Computed values

formula; symmetry; system; method; result
SiC; P63mc; N on C's site at the threading edge (a-type) dislocation, 4H polytype, Burgers vector 1/3⟨11-20⟩, line along [0001], glide plane (1-100), lowest core structure found, one defect per 10.1 Å of line; DFT (r2SCAN); "distance from N to its nearest atom (in the bulk, charge +1) 1.91 Å; Löwdin charge of N (in the bulk, charge +1) -0.86 e"
Cu; Fm-3m, #225; N interstitial at the 60° 1/2⟨110⟩ dislocation, dislocation with b = 1/2⟨110⟩ lying along ⟨110⟩ in the (111) slip plane, defect–image distance 7.6 Å along the line; DFT (PBEsol); "distance from N to its nearest atom (at the core) 1.9 Å; Löwdin charge of N (at the core) -1.28 e; distance of its best site from the core's centre 3.3 Å; excess Voronoi volume of its best site in the clean core 4.4 %"